## C5H9BCl3CuNO3 (space group Cc)
r²SCAN+rVV10 shifted to the HSE06 gap results
long-wavelength refractive index: 1.71
optical permittivity ε_opt: 2.94
refractive index n (λ = 589 nm): 1.75
static electronic birefringence: 0.135
refractive-index anisotropy at 589 nm: 0.145
Abbe number: 30

## In2CrGeSe6 (space group C2/c)
r²SCAN+rVV10 shifted to the HSE06 gap results
long-wavelength refractive index: 3.80
optical permittivity ε_opt: 14.4
refractive index n (λ = 589 nm): 3.54
static electronic birefringence: 0.442
refractive-index anisotropy at 589 nm: 0.514
photon energy at which the direct absorption coefficient reaches 1 μm⁻¹: 0.49 eV

## Tl2AgCaCl5 (space group Cmc21)
r²SCAN+rVV10 shifted to the HSE06 gap results
long-wavelength refractive index: 1.96
optical permittivity ε_opt: 3.84
refractive index n (λ = 589 nm): 2.01
static electronic birefringence: 0.023
refractive-index anisotropy at 589 nm: 0.027
Abbe number: 25

## MnAu2F8 (space group P21/c)
r²SCAN+U shifted to the HSE06 gap results
long-wavelength refractive index: 1.79
optical permittivity ε_opt: 3.21
refractive index n (λ = 589 nm): 1.92
static electronic birefringence: 0.318
refractive-index anisotropy at 589 nm: 0.443
photon energy at which the direct absorption coefficient reaches 1 μm⁻¹: 2.66 eV

## CsSc(HPO4)2 (space group P21/c)
r²SCAN shifted to the HSE06 gap results
long-wavelength refractive index: 1.62
optical permittivity ε_opt: 2.62
refractive index n (λ = 589 nm): 1.63
static electronic birefringence: 0.017
refractive-index anisotropy at 589 nm: 0.018
Abbe number: 68

## hexagonal Na3P (space group P63/mmc)
r²SCAN shifted to the HSE06 gap results
long-wavelength refractive index: 2.56
optical permittivity ε_opt: 6.56
refractive index n (λ = 589 nm): 2.91
static electronic birefringence: 0.064
refractive-index anisotropy at 589 nm: 0.225
photon energy at which the direct absorption coefficient reaches 1 μm⁻¹: 1.15 eV

## Rb2TcIBr5 (space group I4mm)
r²SCAN+rVV10 shifted to the HSE06 gap results
long-wavelength refractive index: 2.10
optical permittivity ε_opt: 4.43
refractive index n (λ = 589 nm): 2.32
static electronic birefringence: 0.077
refractive-index anisotropy at 589 nm: 0.146
photon energy at which the direct absorption coefficient reaches 1 μm⁻¹: 2.51 eV

## NaInP2O7 (space group P21/c)
r²SCAN shifted to the HSE06 gap results
long-wavelength refractive index: 1.60
optical permittivity ε_opt: 2.56
refractive index n (λ = 589 nm): 1.61
static electronic birefringence: 0.019
refractive-index anisotropy at 589 nm: 0.020
Abbe number: 72

## K2Mg(SeO3)2 (space group R-3m)
r²SCAN shifted to the HSE06 gap results
long-wavelength refractive index: 1.74
optical permittivity ε_opt: 3.04
refractive index n (λ = 589 nm): 1.77
static electronic birefringence: 0.158
refractive-index anisotropy at 589 nm: 0.170
Abbe number: 44

## Li2Mg[B6O7(OH)6]2·2H2O (space group P-1)
r²SCAN+rVV10 shifted to the HSE06 gap results
long-wavelength refractive index: 1.52
optical permittivity ε_opt: 2.30
refractive index n (λ = 589 nm): 1.53
static electronic birefringence: 0.086
refractive-index anisotropy at 589 nm: 0.088
Abbe number: 95

## FrBiSe2 (space group R-3m)
r²SCAN+rVV10 shifted to the HSE06 gap results
long-wavelength refractive index: 2.96
optical permittivity ε_opt: 8.77
refractive index n (λ = 589 nm): 3.56
static electronic birefringence: 0.241
refractive-index anisotropy at 589 nm: 0.511
photon energy at which the direct absorption coefficient reaches 1 μm⁻¹: 2.19 eV

## ordered Ba0.5Ca0.5Al2O4 (space group Imm2)
r²SCAN shifted to the HSE06 gap results
long-wavelength refractive index: 1.67
optical permittivity ε_opt: 2.80
refractive index n (λ = 589 nm): 1.69
static electronic birefringence: 0.011
refractive-index anisotropy at 589 nm: 0.012
Abbe number: 60

## SrCu2S2 (space group I4/mmm)
r²SCAN shifted to the HSE06 gap results
long-wavelength refractive index: 2.68
optical permittivity ε_opt: 7.16
refractive index n (λ = 589 nm): 3.04
static electronic birefringence: 0.106
refractive-index anisotropy at 589 nm: 0.070
photon energy at which the direct absorption coefficient reaches 1 μm⁻¹: 2.19 eV

## TlInAl2Cl8 (space group R-3)
r²SCAN+rVV10 shifted to the HSE06 gap results
long-wavelength refractive index: 1.80
optical permittivity ε_opt: 3.24
refractive index n (λ = 589 nm): 1.84
static electronic birefringence: 0.011
refractive-index anisotropy at 589 nm: 0.012
Abbe number: 29

## TlFe(SeO4)2 (space group R-3)
r²SCAN+U shifted to the HSE06 gap results
long-wavelength refractive index: 1.89
optical permittivity ε_opt: 3.58
refractive index n (λ = 589 nm): 1.95
static electronic birefringence: 0.009
refractive-index anisotropy at 589 nm: 0.012
Abbe number: 20

## HgBeS2 (space group Pna21)
r²SCAN shifted to the HSE06 gap results
long-wavelength refractive index: 2.52
optical permittivity ε_opt: 6.34
refractive index n (λ = 589 nm): 2.69
static electronic birefringence: 0.114
refractive-index anisotropy at 589 nm: 0.155
photon energy at which the direct absorption coefficient reaches 1 μm⁻¹: 2.64 eV

## TbOAt (space group P4/nmm)
r²SCAN+rVV10 shifted to the HSE06 gap results
long-wavelength refractive index: 2.27
optical permittivity ε_opt: 5.14
refractive index n (λ = 589 nm): 2.36
static electronic birefringence: 0.150
refractive-index anisotropy at 589 nm: 0.180
Abbe number: 19

## RbCu2BrCl2 (space group P21/m)
r²SCAN+rVV10 shifted to the HSE06 gap results
long-wavelength refractive index: 1.85
optical permittivity ε_opt: 3.44
refractive index n (λ = 589 nm): 1.90
static electronic birefringence: 0.018
refractive-index anisotropy at 589 nm: 0.022
Abbe number: 27

## Cs2Li2SiO4 (space group P-1)
r²SCAN shifted to the HSE06 gap results
long-wavelength refractive index: 1.69
optical permittivity ε_opt: 2.85
refractive index n (λ = 589 nm): 1.71
static electronic birefringence: 0.022
refractive-index anisotropy at 589 nm: 0.024
Abbe number: 53

## ScNpBr6 (space group C2/m)
r²SCAN+rVV10 shifted to the HSE06 gap results
long-wavelength refractive index: 1.97
optical permittivity ε_opt: 3.88
refractive index n (λ = 589 nm): 2.05
static electronic birefringence: 0.127
refractive-index anisotropy at 589 nm: 0.187
Abbe number: 13

## RbCu(SO4)2 (space group P-1)
r²SCAN shifted to the HSE06 gap results
long-wavelength refractive index: 2.06
optical permittivity ε_opt: 4.25
refractive index n (λ = 589 nm): 2.76
static electronic birefringence: 0.704
refractive-index anisotropy at 589 nm: 1.772
photon energy at which the direct absorption coefficient reaches 1 μm⁻¹: 2.20 eV

## Y4Te3S4 (space group C2/m)
r²SCAN+rVV10 shifted to the HSE06 gap results
long-wavelength refractive index: 2.76
optical permittivity ε_opt: 7.61
refractive index n (λ = 589 nm): 3.38
static electronic birefringence: 0.400
refractive-index anisotropy at 589 nm: 1.366
photon energy at which the direct absorption coefficient reaches 1 μm⁻¹: 2.10 eV

## Sr2CoCmO6 (space group P-1)
r²SCAN+U shifted to the HSE06 gap results
long-wavelength refractive index: 2.89
optical permittivity ε_opt: 8.33
refractive index n (λ = 589 nm): 3.34
static electronic birefringence: 0.613
refractive-index anisotropy at 589 nm: 2.076
photon energy at which the direct absorption coefficient reaches 1 μm⁻¹: 1.36 eV

## Rb4PdP2Se8 (space group P-1)
r²SCAN+rVV10 shifted to the HSE06 gap results
long-wavelength refractive index: 2.21
optical permittivity ε_opt: 4.90
refractive index n (λ = 589 nm): 2.38
static electronic birefringence: 0.228
refractive-index anisotropy at 589 nm: 0.313
photon energy at which the direct absorption coefficient reaches 1 μm⁻¹: 2.49 eV

## HoSeF (space group Pnma)
r²SCAN shifted to the HSE06 gap results
long-wavelength refractive index: 2.19
optical permittivity ε_opt: 4.78
refractive index n (λ = 589 nm): 2.28
static electronic birefringence: 0.223
refractive-index anisotropy at 589 nm: 0.267
Abbe number: 17

## TlPb2LaBr8 (space group P2/m)
r²SCAN shifted to the HSE06 gap + SOC results
long-wavelength refractive index: 2.08
optical permittivity ε_opt: 4.33
refractive index n (λ = 589 nm): 2.19
static electronic birefringence: 0.058
refractive-index anisotropy at 589 nm: 0.057
Abbe number: 12

## Ag5SbO5 (space group C2/m)
r²SCAN shifted to the HSE06 gap results
long-wavelength refractive index: 2.64
optical permittivity ε_opt: 6.97
refractive index n (λ = 589 nm): 2.59
static electronic birefringence: 0.072
refractive-index anisotropy at 589 nm: 0.357
photon energy at which the direct absorption coefficient reaches 1 μm⁻¹: 1.17 eV

## TaSbO4 (space group Pc)
r²SCAN shifted to the HSE06 gap results
long-wavelength refractive index: 2.24
optical permittivity ε_opt: 5.00
refractive index n (λ = 589 nm): 2.32
static electronic birefringence: 0.123
refractive-index anisotropy at 589 nm: 0.150
Abbe number: 20
measured: TaSbO4 (stibiotantalite, Pna21): refractive index 2.457 (at 589 nm, greatest principal value, natural mineral), size of the birefringence 0.08 (single crystal, at 589 nm)

## ordered Cs1.5Na0.5Re3C3N3Se4 (space group Pmn21)
r²SCAN shifted to the HSE06 gap results
long-wavelength refractive index: 2.35
optical permittivity ε_opt: 5.54
refractive index n (λ = 589 nm): 2.52
static electronic birefringence: 0.011
refractive-index anisotropy at 589 nm: 0.012
Abbe number: 10

## Fr2NiSe2 (space group Immm)
r²SCAN+rVV10 shifted to the HSE06 gap results
long-wavelength refractive index: 2.35
optical permittivity ε_opt: 5.52
refractive index n (λ = 589 nm): 2.55
static electronic birefringence: 0.483
refractive-index anisotropy at 589 nm: 0.696
photon energy at which the direct absorption coefficient reaches 1 μm⁻¹: 2.56 eV

## AgCrSe2 (space group P63/mmc)
r²SCAN shifted to the HSE06 gap results
long-wavelength refractive index: 2.97
optical permittivity ε_opt: 8.84
refractive index n (λ = 589 nm): 3.54
static electronic birefringence: 0.082
refractive-index anisotropy at 589 nm: 0.161
photon energy at which the direct absorption coefficient reaches 1 μm⁻¹: 1.86 eV

## YWO4Br (space group P-1)
r²SCAN shifted to the HSE06 gap results
long-wavelength refractive index: 1.95
optical permittivity ε_opt: 3.79
refractive index n (λ = 589 nm): 1.99
static electronic birefringence: 0.102
refractive-index anisotropy at 589 nm: 0.112
Abbe number: 31